Calculated properties

- hafnon (HfSiO4), Si on the Hf site complexed with Si on the Hf site (SiHf–SiHf), charge -2, atom: Si with 3 O at 1.70 to 1.77 Å and 1 Si at 2.36 Å, part of the defect: HSE06 ΔSCF on r2SCAN geometries (remark: such values missed their lab check; the frozen core may make Si's shifts 10 to 20% too large) Si 2p BE shift vs. pristine crystal -0.50 eV
- NbSi2 (P6222), Mo migration by the interstitial mechanism: optB86b-vdW on r2SCAN geometries (remark: not checked against measurements) barrier to long-range 3D migration 0.87 eV, solution energy at the highest saddle point, relative to bulk Mo 5.33 eV
- baddeleyite (ZrO2), Os substitutional on Zr (OsZr), charge -1, spin 1/2, about C1 symmetry, nucleus: O with 3 Zr at 2.14 to 2.28 Å and 1 Os at 2.16 Å, 2.16 Å from the atom with the most spin: PBEsol on HSE06 geometries isotropic ¹⁷O HFCC -8.03 MHz, electron–nuclear dipolar coupling constant T for ¹⁷O (A∥ = A_iso + 2T) -4.26 MHz, oxygen-17 quadrupole coupling constant (QCC) -2.73 MHz, ∫(ρ↑ − ρ↓) dV over the atom's Voronoi cell 0.028 electrons
- amorphous indium gallium oxide with an atomic In:Ga ratio of 1:5, O atom (bonded to 3 Ga at 1.85 to 1.95 Å), defect-free, melt-quenched sample 7: r2SCAN with semicore states (remark: such values missed their lab check; a learned potential made the glass) ¹⁷O QCC (C_Q) 6.59 MHz
- fluorinated ZnO(10-10) surface of wurtzite, 11.9 F per nm², surface Zn atom (bonded to 3 F and O, and to Cl of the adsorbate; 1.4 Å below the adsorbate-free surface's top heavy atom) beside intact adsorbed HfCl4, surface coverage 0.75 nm⁻²: HSE06 ΔSCF on r2SCAN+rVV10 geometries (remark: its lab check passed, but had no case like this; the surface is metastable, as it has a lower form; its calibration, in a metal, may not carry over; at best metastable, as a reacted form is lower; a bond of the surface opens) Zn 2p3/2 core ionization energy (relative to the vacuum level of the surface with no adsorbate, calibrated using one experimental peak) 1028.60 eV
- InGaZnO4 (amorphous, 6.9 surface OH per nm²), surface O atom (bonded to Ga and In, and to Sn of the adsorbate; 0.3 Å below the adsorbate-free surface's top heavy atom) beside the adsorbed product of the step O-Sn(NMe2)3* + H2O → O-Sn(NMe2)2(OH)* + HNMe2 (earlier: Sn(NMe2)4 binds at O-H and loses NMe2 as HNMe2), surface coverage 0.86 nm⁻²: r2SCAN on r2SCAN+rVV10 geometries (remark: one small patch, and a learned potential made the glass; the surface is metastable, as it has a lower form; the product may have lower forms) atoms-in-molecules (AIM) charge on O in the ground state -1.26 e, O Bader charge (core-hole state, incl. hole charge) -0.78 e
- bare monoclinic HfO2(-111), C atom (in C12H10Co2O6; bonded to 3 C and Co) of reacted dicobalt hexacarbonyl tert-butylacetylene (rearranged), coverage 0.76 per nm²: PBEsol ΔSCF on r2SCAN+rVV10 geometries (remark: its lab check passed, but had no case like this; other products may be lower; less sure, as electrons probably drifted into a level that the hole pulls down) C 1s core ionization energy (relative to the vacuum level of the surface with no adsorbate, calibrated using one experimental peak) 290.54 eV
- amorphous Ga-Zn oxide (Ga:Zn = 1:1), Zn atom (bonded to 4 O; 3.03 Å from the defect) at interstitial H (charge -1; as a hydroxyl; nearest metals Zn at 2.4 Å, Zn at 2.5 Å, Ga at 2.6 Å, Ga at 2.8 Å and Zn at 3.0 Å): r2SCAN (remark: such values missed their lab check; a learned potential made the glass; metals trap two of the electrons; includes a lasting rearrangement of the glass) ⁶⁷Zn quadrupolar coupling constant C_Q 27.9 MHz, η (EFG) 0.75
- amorphous InGaZnO_x (In/Ga/Zn molar ratio 4/1/1), O atom (bonded to 3 In and 1 Ga; 3.18 Å from the defect) at interstitial H (charge -1; as H on metal; nearest metals Zn at 1.6 Å, In at 2.4 Å, Ga at 2.9 Å, In at 3.0 Å and In at 3.0 Å): r2SCAN (remark: such values missed their lab check; a learned potential made the glass; usually not the lowest form at this charge) ¹⁷O QCC (C_Q) 2.40 MHz, η (EFG) 0.22
- gaseous InMe(SH), name: methyl(sulfanyl)indium: binary-encounter-Bethe (BEB) theory on G0W0 levels//ωB97X-D3(BJ) (remark: this method missed its lab check) peak electron-impact total ionization cross section (TICS) 12.5 Å²
- the gas-phase ligand exchange SnH3(CH3) + AlH3 → SnH4 + AlH2(CH3): ωB97M-V//ωB97X-D3(BJ) (remark: not checked against measurements) enthalpy of reaction at 298 K -23.4 kJ mol⁻¹, ΔGr at 1 bar and 100 °C -26.2 kJ mol⁻¹, ΔGr at 1 bar and 200 °C -26.6 kJ mol⁻¹, ΔGr at 1 bar and 300 °C -27.0 kJ mol⁻¹, ΔGr at 1 bar and 400 °C -27.4 kJ mol⁻¹
- N(CH3)2 ligand loss, Mo((CH3)3CN)2(N(CH3)2)2(ads) → Mo((CH3)3CN)2(N(CH3)2)(ads) + N(CH3)2(ads), on Mo(321) with 5.4 Al atoms/nm² preadsorbed, in-plane cell area 1.67 nm²: harmonic transition-state theory on RPBE//rev-vdW-DF2 (remark: may be too fast, as any rise to the separated fragments isn't counted; the reactant is unbound in this method, so this means little) decadic logarithm of the forward rate coefficient in s⁻¹ at 200 °C 13.0, decadic logarithm of the forward rate coefficient in s⁻¹ at 300 °C 13.1, decadic logarithm of the forward rate coefficient in s⁻¹ at 400 °C 13.1
- pseudomorphic Al0.25Ga0.75N layer on a GaN(0001) substrate, N atom (bonded to 1 Al at 1.90 Å and 3 Ga at 1.95 to 1.96 Å; 3.2 Å from the defect's centre; 1.0 Å into the Al0.25Ga0.75N from the interface at the Ga face (0001) of GaN) at an N vacancy (charge 0; spin moment 1 μB; 1.0 Å into the Al0.25Ga0.75N from the interface at the Ga face (0001) of GaN) in a stack: HSE06 (remark: one small model of the interface; the alloy is an ordered stand-in) N IAO charge (ground state) -0.90 e
- amorphous In-Zn oxide (In:Zn = 5:1), O atom (bonded to 1 In and 3 Zn at 1.91 to 2.26 Å), defect-free, quenched sample 3: r2SCAN with semicore states (remark: such values missed their lab check; a learned potential made the glass) ¹⁷O QCC (C_Q) -2.78 MHz
- zinc-blende GaAs (F-43m), Ga on As's site next to N on As's site, in its lowest form at each charge: DD-r2SCAN Ω_rel for q = -2 with EF at the valence-band maximum -23.2 Å³, V_rel (q = -2, EF = CBM) -59.5 Å³, min. slope of formation energy vs. (001) biaxial tensile strain across orientational variants of the defect, q = -2, EF = VBM 119 meV/%, maximum dE_f/dε over defect orientations for biaxial tensile strain in the (001) plane, q = -2, EF at the VBM 133 meV/%, dE_f/dε for uniaxial stress ∥ [110] (ε > 0 in tension, q = -2, EF = E_VBM, min. over orientations) 52 meV/%, maximum strain derivative of the defect formation energy over orientations, uniaxial tension along [110], charge state -2, Fermi level at the VBM 71 meV/%
- the gas-phase ion-pair formation e⁻ + LaCl2(OtBu) → LaCl2⁺ + OtBu⁻ + e⁻: ωB97M-V//ωB97X-D3(BJ) (remark: not checked against measurements) reaction threshold energy from thermochemistry at 0 K 9.24 eV
- clean C54-TiSi2(001), N atom (bonded to H, and to 2 Si and 2 Ti of the surface) of intact adsorbed NH, surface coverage 0.64 nm⁻²: r2SCAN ΔSCF on r2SCAN+rVV10 geometries (remark: its lab check passed, but had no case like this; the thin slab distorts; the surface is metastable, as it has a lower form) N 1s BE (vs. EF, one-point calibration to experiment) 398.68 eV
- La-doped m-HfO2 (P21/c, 12.5% cation substitution, 3.12% of O sites vacant for charge compensation, dopants filling successive cation planes normal to the polar-phase c axis), Hf28La4O62 supercell, cell shape and volume relaxed to zero stress: PBEsol mean static dielectric constant at fixed strain 20.7, smallest principal component of the clamped static dielectric tensor 17.8, middle principal static relative permittivity at fixed strain 21.4, largest eigenvalue of the static dielectric tensor at fixed strain 22.9
- β-Ga2O3(010) (clean, reconstructed surface), recoil ejection of O from the surface, 9.37 eV recoil of the topmost O atom (2 O-Ga bonds to the surface) at 25° to the outward normal, random open azimuth, 1.37 nm² supercell, 0 K, one trajectory: r2SCAN molecular dynamics PE gain (t = 6.11 fs) 1.58 eV, PE gain (t = 11.99 fs) 3.25 eV, PE gain (t = 18.6 fs) 4.29 eV, PE gain (t = 28.5 fs) 5.19 eV, PE gain (t = 39.74 fs) 5.85 eV, PE gain (t = 53.99 fs) 6.40 eV
- Hf diffusion along the coincidence interface between Cu (111) and the Ta-terminated (0001) face of WC-type TaN, coincidence-site match of 4:3 surface cells, θ = 30°, TaN strain -0.6%, -0.6%: PBEsol (remark: the same calculation in r2SCAN missed its lab check; an idealized interface; may depend on the cell's width) Em(Hf_Cu–V_Cu) along [-101] 0.95 eV, Em(Hf_Cu–V_Cu) along [1-21] 0.95 eV, energy barrier for Hf interstitial or interstitialcy migration along [-101] 1.62 eV, energy barrier for Hf interstitial or interstitialcy migration along [1-21] 1.62 eV
- Ga replacing Hf near the interface of an amorphous HfO2 layer on amorphous InGaZnO4, layer: amorphous HfO2, distance from interface 2: 2.0 Å, bonded atoms: 6 O: r2SCAN (remark: one site in one model; shallow levels aren't counted) charge state stable throughout the band gap of amorphous InGaZnO4 -1 e
- Si(100)-(2×1):F with one F per dimer Si atom, one impact of a neutral 50 eV Ar atom, incident at 55° from the normal, on a line that passes 1.84 Å from F 1.5 Å above the top and 1.23 Å from F 1.5 Å above the top, slab at 0 K, at the moment of the greatest force on the projectile: PBEsol on r2SCAN geometries (remark: not checked against measurements; one trajectory, not a mean) potential energy referenced to the undisturbed surface and a distant projectile 11.42 eV
- theta-Al2O3 (C2/m), N substitutional on O complexed with an Al vacancy defect (NO–VAl), charge -1, spin 1/2, on the Al site with 4 O at a mean 1.77 Å and the O site with 3 Al at a mean 1.79 Å, about C1 symmetry, nucleus: Al with 5 O at 1.79 to 2.06 Å, part of the defect, 4.82 Å from the atom with the most spin: HSE06 (remark: this charge is never the stable one; the isotropic part lacks core polarization) aluminum-27 A-tensor principal value closest to zero -0.09 MHz, principal ²⁷Al hyperfine coupling of second-largest magnitude -0.10 MHz, largest-magnitude principal value of the ²⁷Al hyperfine tensor 0.35 MHz
- OH/H-terminated Ge(100)-(2×1) (one of each per dimer, all OH on the same side of the dimer row), Cl atom (bonded to Ge of the surface; accepting an H bond from O) of reacted Cl2 (split into Cl (on Ge) and Cl (with no bond to the surface)), surface coverage 0.78 nm⁻²: r2SCAN ΔSCF on r2SCAN+rVV10 geometries (remark: other products may be lower) Cl 2p3/2 core ionization energy (relative to the vacuum level of the surface with no adsorbate, calibrated using one experimental peak) 203.39 eV